{"formula": "orthorhombic SnHfSi2O8", "sg": "Cmmm", "case": "neutral O vacancy defect (next to 2 Si), 24-atom cell, from the pure elements", "xc": "r²SCAN", "E_f [eV]": 6.61}
{"formula": "cubic ZnRh2Hf", "sg": "Fm-3m", "xc": "HSEsol", "mean density of states in a window of roughly ±0.4 eV centred on EF [states/eV per atom]": 0.152}
{"formula": "(001)-oriented orthorhombic MgB2C2 surface", "sg": "Pnnm", "case": "5.5 Å film", "xc": "mBEEF", "E_vac − E_CBM [eV]": 3.72}
{"formula": "trigonal In5AgY3", "sg": "P31m", "case": "neutral In vacancy defect (12-fold site), 27-atom cell, from the pure elements", "xc": "PET-MAD-S 1.6 (machine-learned potential)", "E_f [eV]": 1.49}